PBEsol predicts that TaNb3Ni8Cu4 (space group Fmm2) (P = 2.5 GPa) has a volume of 12.1 Å³/atom.
r2SCAN+rVV10 predicts that Ni2CuIn5 (space group Imm2) has a formation energy of 0.00 eV/atom.
MACE-MPA-0 (machine-learned potential) gives Fe2PdNi5 (space group Pbam) a volume of 11.8 Å³/atom.
PBEsol predicts that ScSeF (space group C2/m) has a computed band gap of 1.59 eV.
GAM gives Pb2SiC (space group R3m) a density of states within about 0.2 eV of the Fermi level of 0.290 states/eV per atom.
TASK gives CsReCl6 (space group R-3m) a net magnetic moment of 0.25 μB/atom.
PET-OMAD-S (machine-learned potential) gives Ta7Co (space group Pm-3) (+0.75% biaxial strain in the (001) plane) a volume of 17.1 Å³/atom.
r2SCAN predicts that SrMgO2 (space group Cmcm) has a density of 4.285 g/cm³, a mean distance to the nearest neighbour of 2.117 Å, a lattice constant a of 3.351 Å, a lattice constant b of 11.45 Å, a lattice constant c of 5.815 Å and a mean distance from the Mg site to its 4 nearest neighbours of 1.967 Å.